Calculated properties

LaYV2O8 [I-4m2] (at 12 gigapascals) was studied in DFT-r2SCAN, where its dilatation ΔV/V equals -7.612 %. Bi2O2Se (bismuth oxyselenide) [I4/mmm] was studied in BEEF-vdW (remark: without LO-TO splitting), where its highest Γ-point phonon frequency equals 410 cm^-1. Within DFT-r2SCAN, ReFeB2 [Amm2] (remark: without LO-TO splitting) is found to have a highest Γ-point phonon frequency of 741 cm^-1. Within B3LYP, CdHgZn2Te4 [Cm] is found to have a Debye temperature Θ_D from the average sound velocity of 182.4 K.